DFT results

Within r²SCAN on r²SCAN+rVV10 geometries, a C atom (in C2H5; bonded to 2 H and C, and to Si of the surface) of reacted ZnEt2 (split into C2H5Zn (on N and Si) and C2H5 (on Si)) on clean β-Si3N4(0001) surface (at a coverage of 0.67/nm²) (remark: the surface is metastable, as it has a lower form; other products may be lower) is found to have a Bader atomic charge q(C) in the electronic ground state of -0.66 e, a Bader charge of C with the core hole (hole charge included) of -1.38 e and an increase in the adsorbate's Bader electron population with the core hole (an overestimate of the charge transfer) of 0.22.